formula & symmetry & system & functional & remark & result \\
\hline
Sc-for-Al and O-for-N co-substitution pair at the (21-30) 180° domain wall of wurtzite-structure AlN & - & an IDB* with a kink every 2½ cells, whose step moves those kinks, charge +1, defect at (0.333, 0.667, 0) and (-0.333, 0.333, 0) of the non-polar parent's cell, one defect per 123 Å² of wall & HSE06 on r²SCAN+rVV10 geometries & not checked against measurements; uncorrected for its images' field, which can attract the wall & highest overall climb for the wall to pass the defect (easier direction) 1.708 eV; highest overall climb for the wall to pass the defect (harder direction) 1.766 eV \\
zero-bias MIM junction of FE Hf₀.₅Zr₀.₅O₂(111) (Pca2_1) with Ru(0001) on both sides & - & 6 cation planes thick, ordered alloy, hcp Ru strained to fit the film, abrupt single-domain model, polarization counted from cubic fluorite, at the interface that the polarization points toward & r²SCAN+rVV10 & not checked against measurements & areal density of contacts from the film's O to the electrode's Ru 6.6 per nm²; shortest length of contacts from the film's O to the electrode's Ru 2.04 Å; mean length of contacts from the film's O to the electrode's Ru 2.09 Å; areal density of contacts from the film's Zr to the electrode's Ru 17.7 per nm²; shortest length of contacts from the film's Zr to the electrode's Ru 2.95 Å; mean length of contacts from the film's Zr to the electrode's Ru 3.40 Å \\
aqueous [Zr(H2PO4)(OH)(H2O)6]²⁺ & - & dodecahedral, singlet, ligand bound by 1 phosphoryl O, protonated at phosphoryl O ×2; ligand, in any protonation state: phosphate & B3LYP-D4/C-PCM with no outer waters & - & bond length from Zr to the ligand's phosphoryl O 2.083 Å; bond length from Zr to hydroxide 1.974 Å; shortest bond length from Zr to water 2.268 Å; longest bond length from Zr to water 2.369 Å \\
a free-standing (112) film of 8 cation layers cut from tetragonal (P42/nmc) HfO2 & - & indexed on a 3.6 × 3.6 × 5.2 Å cell, with 3 × (O replaced by NH) on each face per 36 Å² cell & PBEsol on r²SCAN+rVV10 geometries & not checked against measurements; sensitive to the arrangement of H & magnitude of the difference between its faces' vacuum levels 0.00 eV \\
Si in place of Hf at the 180° domain wall on (100) in polar orthorhombic (Pca21) HfO2 & - & with the tetragonal pattern kept and the polar layers in register, charge 0, defect at (0, 0, 0) of the non-polar parent's cell, one defect per 51 Å² of wall, wall moving with oxygen staying in its cation tetrahedron & PBEsol on r²SCAN+rVV10 geometries & not checked against measurements; depends on the cell's width & barrier for the same area of wall without the defect 0.321 eV \\
Mn-doped (11-23)[1-100] symmetric tilt GB in hcp Ru & - & one solute atom per 0.83 nm² & DFT (r2SCAN) & this method missed its lab check & segregation energy from a substitutional site in bulk Ru (negative if bound) (most stable site) -0.63 eV \\
free-standing GaS monolayer with P at the S site & - & - & dielectric-dependent range-separated hybrid r²SCAN & - & most stable charge with Fermi level in mid gap -1 e; highest stable charge 1 e; lowest stable charge -1 e \\
Mo(PhEt) adsorbed on Mo(111) & - & PhEt: ethylbenzene & rev-vdW-DF2 & this method missed its lab check & formation energy (against Mo(s), CH4(g) and H2(g)) 5.14 eV \\
SiO₂/relaxed Si₀.₅Ge₀.₅(001) & - & Si atom (bonded to 4 O at 1.61 to 1.64 Å; 1.4 Å into the amorphous SiO2 from the interface) in a stack & r²SCAN ΔSCF on HSE06 geometries & atoms' shifts narrowly missed their lab check; one small model of the interface; the alloy is an ordered stand-in; the frozen core made Si's shifts 12% too large in test molecules; includes this model's interface dipole & core-level Si 2p binding-energy shift (relative to the mean line inside the Si0.5Ge0.5) 3.52 eV \\
SiO₂ (amorphous, free surface OH: 1.4 nm⁻²) & - & etch step (*O)3Si(OH) + HF(g) + HF(g) → (*O)2SiF(OH) + *OH + HF(g) (HF breaking the Si-O back bond, with a second HF as the proton's relay), at the Si that starts bonded to O at 1.62, O at 1.63, O at 1.65 and O at 1.66 Å, whose 1.66 Å bond breaks, 1.45 nm² cell & transition-state theory on rev-vdW-DF2//r²SCAN+rVV10 & r2SCAN+rVV10 missed its lab check on barriers; a higher saddle may lie on the way; a lower adsorbed state, with the proton already passed, may exist; one patch of a glass that a learned potential made; one site of one small amorphous model; the surface is metastable, as it has a lower form & log10 of the rate constant of crossing the barrier in s⁻¹ (from the adsorbed state, 25 °C) -1.7; log10 of the rate constant of crossing the barrier in s⁻¹ (from the adsorbed state, 250 °C) 4.5; log10 of the rate constant of crossing the barrier in s⁻¹ (from the adsorbed state, 600 °C) 7.8 \\
Al₀.₈₃Sc₀.₁₇N in the NaCl (B1) structure containing 4.17% gadolinium on the metal sites & - & stress-free, one quasi-random Al38Sc8Gd2N48 cell & r²SCAN+rVV10 & - & mean Bader charge of Al 2.53 e; mean Bader charge of Sc 1.89 e; mean Bader charge of Gd 1.87 e; mean Bader charge of N -2.39 e \\
otherwise adsorbate-free Si(001)(2×1) & - & band of the bend of SiH bonded to Ge and two Si (the higher in wavenumber of 2 such; one mode per cell) at the reacting site before the step H* + Cl* → HCl(g) (at the two atoms of one dimer (Si-H and Ge-Cl)), 2.4 nm² cell & DFT (PBEsol) & not checked against measurements & infrared intensity (per cell, field normal to the surface) 0.0 km/mol \\
second saddle point along the path for aqueous-phase Si–N cleavage by H₂PO₄⁻ in a Si(NH₂)₃–N(SiH₃)₂ cluster representing silicon nitride & - & 3 further explicit waters, etchant at 1 mol/L, associative path; at this point: H transfer & B3LYP-D4/C-PCM & - & Si-N distance (bond to the leaving group) 1.974 Å; magnitude of the imaginary frequency 1062 cm-1 \\
the reactant complex of the gas-phase oxidative addition Ru(PhEt) + NH3 → RuH(PhEt)(NH2) & - & triplet; PhEt: ethylbenzene & r²SCAN-D4//ωB97X-D3(BJ) (ωB97X-V for some structures) & not checked against measurements & enthalpy at 298 K relative to the separated reactants -107.0 kJ/mol \\
amorphous indium gallium oxide with an atomic In:Ga ratio of 1:1 & - & Ga atom (bonded to 4 O; 3.48 Å from the defect) at an O vacancy holding two H (charge +2; as one H on metal and a hydroxyl; the missing O was bonded to 1 In and 2 Ga; nearest metals In at 2.0 Å, Ga at 2.2 Å, Ga at 2.2 Å, Ga at 3.2 Å and In at 3.3 Å) & DFT (r2SCAN) & such values missed their lab check; a learned potential made the glass; the structure isn't a minimum in HSE06 & quadrupole coupling C_Q of ⁷¹Ga -18.8 MHz; field-gradient asymmetry η 0.43 \\
clean C54-TiSi₂(001) & - & reaction Hf(NMe2)4 → C8H23HfN4* + H* (by C-H scission; Hf(NMe2)4 = tetrakis(dimethylamido)hafnium) at a full inhibitor layer of butanethiol (bound by BuSH → C4H9S* + H*; 5.1 per nm²), 1.57 nm² cell & optB88-vdW//r²SCAN+rVV10 & not checked against measurements; a higher saddle may lie on the way; an unconfirmed saddle; the slab has a lower form & transition-state energy (relative to the separated reactants) 2.53 eV; activation barrier (from the adsorbed state) 3.31 eV; shift of the transition-state energy by the inhibitor (inhibited less uninhibited surface, each at its best site) 4.83 eV \\
16-formula-unit anatase TiO₂ supercell with 1 Hf substituted for Ti & - & stress-free, space group P-4m2 & DFT (LDA) & not checked against measurements & computed band gap 2.1 eV \\
RuAl & Pm-3m & in compression along [100], other stresses relaxed & RPBE & past the first instability in r2SCAN & true compressive stress (at 28% compressive strain) 133.1 GPa; true compressive stress (at 30% compressive strain) 155.3 GPa \\
an isolated pair of neutral H and Xe atoms & - & lowest electronic state found, classical scattering by the repulsive part of the potential, Xe striking H at rest, by laboratory energy & scalar-relativistic r²SCAN & not checked against measurements & nuclear stopping cross section (at 13125 eV) 266 eV Å²; nuclear stopping cross section (at 39375 eV) 356 eV Å²; nuclear stopping cross section (at 131251 eV) 430 eV Å²; nuclear stopping cross section (at 393753 eV) 416 eV Å² \\
GaN in the sodium chloride structure with Zn occupying 2.08% of the cation positions and O occupying 2.08% of the anion positions & - & stress-free, one quasi-random Ga47ZnN47O cell & DFT (PBEsol) & not checked against measurements & lattice constant a 4.222 Å \\
adsorbed Ru4 cluster on the basal plane of monolayer 1T-HfS₂ & - & lowest form found, unreacted with the surface & r²SCAN+rVV10 & this method missed its lab check; a much lower form may have been missed; rests on an intact structure that is metastable against reacting with the surface; the flat form isn't level & energy to split into adsorbed clusters of 2 and 2 atoms 2.40 eV \\
amorphous gallium zinc oxide with an atomic Ga:Zn ratio of 1:5 & - & O atom (bonded to 4 Zn; 3.21 Å from the defect) at an O vacancy (charge +2; the missing O was bonded to 4 Zn; nearest metals Zn at 2.4 Å, Zn at 2.5 Å, Zn at 2.5 Å, Zn at 2.7 Å and Zn at 3.6 Å) & DFT (r2SCAN) & such values missed their lab check; a learned potential made the glass & quadrupole coupling C_Q of ¹⁷O -2.51 MHz; field-gradient asymmetry η 0.41 \\
50 cat.% Zr-doped tetragonal HfO₂ (P42/nmc), dopants filling adjacent cation planes in turn normal to the polar-phase b axis & - & stress-free, Hf16Zr16O64 cell & hybrid DFT (HSE06) & - & shortest edge of the pseudocubic cell 5.066 Å; middle edge of the pseudocubic cell 5.066 Å; longest edge of the pseudocubic cell 5.194 Å \\
protolytic elimination of H₂ from AlH(CH₃)₂ + CH₃OH to form Al(CH₃O)(CH₃)₂ in the gas phase & - & - & ωB97X-D3(BJ) & - & Al-O distance (new bond in the first product) 1.70 Å; Al-O Mayer bond order (new bond in the first product) 1.14; Hirshfeld charge on the Al in the first product 0.62 e; H-H distance (new bond in the second product) 0.76 Å; H-H Mayer bond order (new bond in the second product) 1.00 \\